First-principles data

At the PET-OMat-S (machine-learned potential) level, Sb_Se (site 5 of 6) in TaW3S2Se6 (Pm, monoclinic) (on 1 of 12 sublattice sites) (remark: doubtful: it includes the strain energy of another functional's geometry) shows a substitutional energy of 1.55 eV.